Formula & Symmetry & Theory & Site moments (Np) [μB] & Site moments (O) [μB] \\
\hline
tetragonal Cs2NpO2Cl4 (dicesium neptunyl tetrachloride) & I4/mmm & r2SCAN+rVV10 & 0.82 & -0.04 \\